Simulation summary

Mg7Zn (P-6m2, hexagonal), neutral Zn vacancy, 48-atom supercell, Zn-rich conditions
functional: PBEsol
remark: doubtful
formation enthalpy: 0.90 eV

ScMn4Al8 (I4/mmm), neutral Mn vacancy, 26-atom cell, from the pure elements
functional: PBEsol
formation enthalpy: 1.84 eV